Calculated properties

Q: What does rev-vdW-DF2 give for the decomposition of chemisorbed or physisorbed CoH(PF2)(PF3)2 to surface-bound Co(PF2)(PF3)2 and H on Al/Co-terminated CoAl(110) (remark: this method missed its lab check; the program warned about an electronic state)?
A: The activation energy (Ea) relative to the adsorbed reactant state is 0.10 eV.

Task: estimate the ωB97M-V//ωB97X-D3(BJ) result for the gas-phase dissociative electron attachment e⁻ + MoCp(allyl)(CO) → Mo(allyl)(CO) + Cp⁻ (remark: not checked against measurements; a ground state's spin is unsure).
Answer: thermodynamic threshold (T = 0 K) 2.84 eV